First-principles data

Q: What does PBEsol give for the (110) surface of HfCd (P4/nmm) (6.4 Å film) (remark: doubtful)?
A: The average DOS within approximately ±0.2 eV of the Fermi level is 1.171 states/eV per atom.

Q: What does PBE give for a (100) film of Cu3Si (about 7 Å thick, with Au for the outermost Cu)?
A: The average DOS within approximately ±0.2 eV of the Fermi level is 0.349 states/eV per atom.